formula & space group & system & method & remark & result \\
\hline
substitutional nitrogen impurity (N_O) in amorphous In-Ga-Zn-O of composition In:Ga:Zn = 1:1:4 & - & mean over sites, Fermi level at the conduction band minimum, against ½N2 and ½O2 & DD-PBE0 & a learned potential made the glass; not checked against measurements, and a related check on crystals missed & formation energy in charge state +1 5.98 eV; formation energy in charge state -1 3.60 eV \\
loss of one Br atom from adsorbed SiBrCH3 to the surface, forming SiCH3* and Br*, on Si-terminated TiSi2 (C54) (111) & - & - & harmonic transition-state theory on r2SCAN+rVV10//rev-vdW-DF2 & the same calculation in rev-vdW-DF2 missed its lab check on barriers & log10 of the forward rate constant in s⁻¹ at 200 °C 8.7; log10 of the forward rate constant in s⁻¹ at 300 °C 9.4; log10 of the forward rate constant in s⁻¹ at 400 °C 10.0; lg(k_rev/s⁻¹) at 300 °C, site-normalised, unit coverages 9.6 \\
methylated amorphous SiO2 (a model of SiOCH), with 2.8 Si-CH3 and 1.4 OH per nm² & - & reaction O-H* + AlHMe2 → O-AlHMe* + CH4 (AlHMe2 = hydridodimethylaluminium), 1.45 nm² cell & optB88-vdW//r2SCAN+rVV10 & r2SCAN+rVV10 missed its lab check on barriers; one patch of a glass that a learned potential made; the slab may have a lower form & surface reaction barrier starting from the adsorbed state 0.52 eV; E_TS relative to the separated reactants -0.62 eV \\
reaction Rh(EtCp)(chd)* + O* → Rh(chd)* + cyclo[C(CH2CH3)(O)CHCHCHCH]* on Rh(111) & - & chd: 1,3-cyclohexadiene & r2SCAN+rVV10//rev-vdW-DF2 & this method puts whole depositions too far uphill; the slab's lower magnetic state isn't used & ΔE of reaction with adsorbates at infinite separation -1.04 eV \\
monoclinic (P21/c) HfO2 with La on 6.25% and Al on 6.25% of cation sites and compensating vacancies on 3.12% of O sites & - & no applied stress, one SQS realization with cell contents Hf28La2Al2O62 & r2SCAN+rVV10 & - & average Bader charge per La atom 2.14 e; average Bader charge per Hf atom 2.71 e; average Bader charge per Al atom 2.59 e; average Bader charge per O atom -1.38 e \\
NH2/OH/NH-terminated amorphous Si2N2O (1.7, 3.4 and 3.4 groups/nm², respectively) & - & reaction OH* + aniline → NHPh* + H2O, cell footprint 1.18 nm², gas pressure set to 10 Pa & transition-state theory on HSE06-D3(BJ)//r2SCAN+rVV10 & r2SCAN+rVV10 missed its lab check on sticking probabilities; its edge-sharing tetrahedra may be unusually reactive; one patch of a glass that a learned potential made; the slab has a lower form; with estimated vibrations & log₁₀ of the net reaction rate per surface site (s⁻¹) at 150 °C, side reactions ignored -11.1; log₁₀ of the net reaction rate per surface site (s⁻¹) at 250 °C, side reactions ignored -9.1; log₁₀ of the net reaction rate per surface site (s⁻¹) at 350 °C, side reactions ignored -7.8; log₁₀ of the net reaction rate per surface site (s⁻¹) at 450 °C, side reactions ignored -6.8 \\
4H-SiC (P63mc) with In on 2.78% of the C sites (1.3×10²¹ cm⁻³) & - & periodic array of neutral dopants, site beside 4 Si (hexagonal), at the undoped r2SCAN lattice, site symmetry 3m, no spin-orbit coupling & LAK on r2SCAN geometries & not checked against measurements; another form is close in energy, and other methods may prefer it & calculated mean energy of the third-lowest minority-spin impurity band in the gap (above the valence band edge) 2.25 eV; calculated bottom of the third-lowest minority-spin impurity band in the gap (above the valence band edge) 1.90 eV; calculated top of the third-lowest minority-spin impurity band in the gap (above the valence band edge) 2.52 eV; filling of the third-lowest minority-spin impurity band in the gap 21 %; share on In of the third-lowest minority-spin impurity band in the gap 31 %; share on In's neighbors of the third-lowest minority-spin impurity band in the gap 27 % \\
the gas-phase dissociative ionization e⁻ + MoO2HCl → MoO2Cl⁺ + H + 2 e⁻ & - & - & r2SCAN-D4//ωB97X-D3(BJ) & not checked against measurements & thermodynamic threshold energy at 0 K 12.19 eV \\
gas-phase ligand-exchange reaction BBr3 + AlH3 → BHBr2 + AlH2Br & - & - & ωB97X-D3(BJ) & - & singlet TS entropy with respect to the isolated reactants (step 2 of 2, 298 K, 1 bar) -132.5 J/(mol K); zero-point correction to the barrier measured from the separated reactants for step 2 of 2 on the singlet pathway 13.8 kJ/mol \\
aqueous reaction of water with the SiCN model cluster Si(NH2)3-N(CH3)SiH3 that breaks the Si–N bond & - & microsolvated by 3 additional waters, in pure water, associative channel & ωB97M-V/SMD//B3LYP-D4 & this method missed its lab check; the change with temperature is unreliable; probably overstates the barrier, as another protonated group would leave first; ωB97M-V's Si-N barriers are far below those from measured etch rates & activation free energy at 80 °C (largest rise from the reactants or any earlier minimum, on or off the pathway) 93.3 kJ/mol; log10 of the reaction rate per bond in 1/s from the Eyring equation for pure water at 80 °C -0.9; activation free energy at 160 °C (largest rise from the reactants or any earlier minimum, on or off the pathway) 107.8 kJ/mol; log10 of the reaction rate per bond in 1/s from the Eyring equation for pure water at 160 °C 0.0 \\
aqueous B(OH)2-NHSiH3 + H3PO4 reaction (B–N cleavage, SiBN cluster model) & - & 3 added explicit waters, c(etchant) = 1 mol/L, along the associative path & r2SCAN-D4/SMD//B3LYP-D4 & this method missed its lab check; the change with temperature is unreliable & log10(k_Eyring/s⁻¹) per bond at 80 °C with 1 mol/L etchant 4.4; log10(k_Eyring/s⁻¹) per bond at 160 °C with 1 mol/L etchant 4.2 \\
gallium arsenide & - & V_As–V_Ga, charge +1, spin 1/2, about Cs symmetry, nucleus: As with 3 Ga at 2.41 to 2.44 Å, 3.63 Å from the atom with the most spin, mean of 2 alike & HSE06 hybrid DFT & sensitive to the k-mesh; the isotropic part lacks core polarization; in a test radical the isotropic part was over 25% off the all-electron value & isotropic part of the ⁷⁵As hyperfine interaction 131 MHz; ⁷⁵As dipolar hyperfine coupling A_dip (A∥ = A_iso + 2A_dip) 17.3 MHz \\
gaseous RuCl4 & - & name: ruthenium tetrachloride & r2SCAN-D4//ωB97X-D3(BJ) & not checked against measurements; a ground state's spin is unsure & vertical ionization energy 9.20 eV; adiabatic IE 9.21 eV; vertical EA 2.71 eV; EA_ad 4.01 eV \\
amorphous-phase In2O3 & - & In atom (neighbours O at 2.04, 2.14, 2.15 and 2.16 Å; nearest metal In at 3.21 Å; 2.18 Å from the defect) at an O vacancy (charge +1; the missing O was bonded to 4 In; nearest metals In at 2.0 Å, In at 2.2 Å, In at 2.3 Å, In at 2.7 Å and In at 3.4 Å) & LAK on r2SCAN geometries & not checked against measurements; a learned potential made the glass; it may ionize in a larger cell; the isotropic part lacks core polarization; this form is never the stable one in HSE06 & ¹¹⁵In isotropic hyperfine coupling constant 828 MHz; ¹¹⁵In HFCC (smallest-magnitude principal component) 789 MHz; ¹¹⁵In A-tensor principal value (middle by absolute value) 794 MHz; ¹¹⁵In HFCC (largest-magnitude principal component) 902 MHz \\
gas-phase dissociative electron attachment e⁻ + Hf(NMe2)2(OMe) → Hf(NMe2)2⁻ + OCH3 & - & - & PBE0-D3(BJ)//ωB97X-D3(BJ) & not checked against measurements & thermodynamic threshold energy at 0 K 4.81 eV \\
a free-standing (010) film of 6 cation layers cut from monoclinic (P21/c) Hf0.5Zr0.5O2 & - & Hf and Zr in alternate planes, with 1 × (O replaced by 2 Cl) on each face per 27 Å² cell & r2SCAN+rVV10 & not checked against measurements & average bond distance in metal layer 1 counting from the face with the higher vacuum energy 2.203 Å; average bond distance in metal layer 2 counting from the face with the higher vacuum energy 2.133 Å; average bond distance in metal layer 3 counting from the face with the higher vacuum energy 2.134 Å; average bond distance in metal layer 4 counting from the face with the higher vacuum energy 2.134 Å; average bond distance in metal layer 5 counting from the face with the higher vacuum energy 2.137 Å; average bond distance in metal layer 6 counting from the face with the higher vacuum energy 2.155 Å \\
polar orthorhombic (Pca21) HfO2 & - & monodomain (001) film at a biaxial strain of -2%, Voigt axes set with 1 on the long axis and 3 on the polarization vector counted from the fluorite structure & r2SCAN+rVV10 & not checked against measurements & elastic stiffness C44 104 GPa; elastic stiffness C55 113 GPa; elastic stiffness C66 162 GPa \\
W(110) (clean surface) & - & reaction MoCl5 → MoCl4* + Cl* at a full inhibitor layer of benzaldehyde (bound by benzaldehyde → C7H5O* + ½ H2; 2.0 per nm²), less one molecule per cell,, cell footprint 1.48 nm², gas pressure set to 10 Pa & transition-state theory on r2SCAN+rVV10 & not checked against measurements; the product can fall back, so it assumes a further step that takes 1 s; with estimated vibrations & log₁₀ of the net reaction rate per surface site (s⁻¹) at 250 °C, side reactions ignored 0.0; log₁₀ of the net reaction rate per surface site (s⁻¹) at 400 °C, side reactions ignored 0.2; log₁₀ of the net reaction rate per surface site (s⁻¹) at 550 °C, side reactions ignored 0.4 \\
bare Ru(0001) & - & reaction Ru(EtCp)(NC4H4) → C11H12NRu* + H* (by C-H scission; Ru(EtCp)(NC4H4) = (ethylcyclopentadienyl)(pyrrolyl)ruthenium) at a full inhibitor layer of acetylacetone (enol) (bound by Hacac → C5H7O2* + ½ H2; 2.5 per nm²), 1.57 nm² cell & rev-vdW-DF2//r2SCAN+rVV10 & not checked against measurements; a spectator ligand has slipped on or left its metal; other bonds change too; the inhibitors move aside, over an unknown barrier & E(adsorbed products) − E(separated reactants) 0.81 eV \\
HfCl4/Au(111), clean surface & - & associative (non-dissociative) adsorption at 0.86 nm⁻² & r2SCAN+rVV10 & the real surface's reconstruction is left out & deformation energy of the substrate 0.04 eV; adsorbate preparation energy 1.79 eV; interaction term of the adsorption energy, with adsorbate and surface in their deformed geometries -2.56 eV; nonlocal dispersion contribution to the adsorption energy -0.67 eV; ΔZPE of adsorption 0.00 eV; highest-frequency harmonic mode of the adsorbate 373 1/cm \\
an isolated pair of neutral Pd and Sn atoms & - & lowest electronic state found, relative to the separate atoms & scalar-relativistic LDA & not checked against measurements & two-body interaction energy at 0.8 Å separation 629.9 eV; two-body interaction energy at 0.9 Å separation 394.6 eV; two-body interaction energy at 1 Å separation 253.2 eV; two-body interaction energy at 1.1 Å separation 163.9 eV; two-body interaction energy at 1.2 Å separation 105.5 eV; two-body interaction energy at 1.3 Å separation 66.98 eV \\
the gas-phase dissociative electron attachment e⁻ + Se(OH)(OEt) → Se(OH)⁻ + OEt & - & - & B2GP-PLYP-D3(BJ)//ωB97X-D3(BJ) & not checked against measurements; a structure keeps a stray imaginary mode & thermodynamic threshold energy at 0 K 0.73 eV \\
formation of the PtF⁺/O⁻ ion pair in electron collisions with free PtOF molecules & - & - & CCSD(T)//ωB97X-D3(BJ) & not checked against measurements; a ground state's spin is unsure & thermodynamic threshold energy at 0 K 12.86 eV \\
porous organosilicate glass (SiCOH) with a CH3:Si ratio of 2:3 (Si27C18O45H54 model) & - & reaction Si-O + HF → Si-F + H-O of one molecule with one Si-O bond, site selected as typical, Si–O distance 1.62 Å, first shell of 3 O and 1 C for the attacked Si and 2 Si for the leaving O, Si–O–Si = 139° & r2SCAN+rVV10 & this method missed its lab check on reaction energies; the glass is a bond-switching model & product-state energy with the free molecule plus empty glass as the zero of energy (negative = more stable) -0.35 eV \\
niobium arsenide & I41md, tetragonal & free-standing (001) nanofilm (thickness 1.18 nm), asymmetric slab of 8 atomic layers, ordered F adlayer (8.3 atoms/nm²) on the Nb-terminated top surface & PBEsol on rescaled r2SCAN geometries & - & DOS at E_F per conductor atom 0.522 states/(eV atom) \\
amorphous InGaZnO4 of low density (4.75 g/cm³) & - & O atom (neighbours Zn at 1.84 Å (which has 3 O), Zn at 1.90 Å (4 O), In at 2.07 Å (6 O)), defect-free, quenched sample 3 & HSE06 ΔSCF on r2SCAN geometries & not checked against measurements; a learned potential made the glass & O 1s core-level shift (CLS) from the mean O binding energy in the pristine film -0.30 eV \\
Ni2In3 & P-3m1, trigonal & single-crystalline, (11-20) top surface, I ∥ [0001], specularity parameter p = 0 at all surfaces & r2SCAN + a Boltzmann size-effect model & not checked against measurements; its bulk resistivity comes from a calculation that missed its lab check & resistivity of a 5 nm wide square wire at 295 K 31.9 μΩ-cm; resistivity of a 10 nm wide square wire at 295 K 22.0 μΩ-cm; resistivity of a 20 nm wide square wire at 295 K 16.2 μΩ-cm \\
aqueous half-reaction [Cu(CO3)(H2O)4] + e⁻ ⇌ [Cu(CO3)(H2O)]⁻ + 3 H2O & - & ligand, in any protonation state: carbonate & r2SCAN-D4/SMD//B3LYP-D4 with 12 explicit outer waters & the method's mean absolute error on like measurements is 0.30 V & standard reduction potential E° versus the standard hydrogen electrode -0.28 V \\
isolated system of one neutral scandium atom and one neutral bromine atom & - & lowest state found, E(AB) − E(A) − E(B) & scalar-relativistic MP2 & not checked against measurements & two-body interaction energy at 0.25 Å separation 7974.0 eV; two-body interaction energy at 0.3 Å separation 5202.8 eV; two-body interaction energy at 0.35 Å separation 3601.2 eV; two-body interaction energy at 0.4 Å separation 2561.4 eV; two-body interaction energy at 0.45 Å separation 1795.6 eV; two-body interaction energy at 0.5 Å separation 1293.1 eV \\
adsorbate-free Cu(111) surface & - & ordered monolayer of the thiol C6HF5S (R-SH → RS* + ½ H2, R = pentafluorophenyl), 2-molecule cell, 3.64 molecules/nm² & r2SCAN+rVV10 on rev-vdW-DF2 geometries & not checked against measurements; without the metal adatoms that real thiolates bind & energy change per molecule on reaction of the gas with the uncoated surface (negative if energy is released) -1.67 eV \\
Lu-doped tetragonal (P42/nmc) ZrO2 with Lu on 6.25% of cation sites and compensating vacancies on 1.56% of O sites & - & no applied stress, one SQS realization with cell contents Zr30Lu2O63 & r2SCAN+rVV10 & not checked against measurements & B_H 194 GPa; G_VRH 78 GPa \\
SiH2-Si + OH⁻ reaction in water (Si–Si cleavage, (100)-like edge of the H-capped Si10 cage) & - & 3 added explicit waters, c(etchant) = 1 mol/L, along the associative path & ωB97M-V/SMD//B3LYP-D4 & this method missed its lab check & ΔE‡_elec(gas) contribution to ΔG‡ (25 °C) -101.0 kJ/mol; solvation part of ΔG_act (continuum model, T = 25 °C) 81.4 kJ/mol; zero-point vibrational energy (ZPVE) contribution to the Gibbs energy of activation at 25 °C 11.7 kJ/mol; finite-temperature enthalpy correction to the Gibbs free energy barrier (without ZPVE) at 25 °C -2.5 kJ/mol; entropic barrier −TΔS‡ at 25 °C 60.7 kJ/mol \\